First-principles data

When hexagonal NbTi6Sc [P-6m2] (+3% shear strain between [1-100] and [0001]) is calculated with GGA-PBEsol, the DOS within ~0.2 eV of E_F is 1.124 states/eV per atom, the energy relative to the unstrained structure is 1.711 meV per atom and the stress in shear is 1.029 GPa.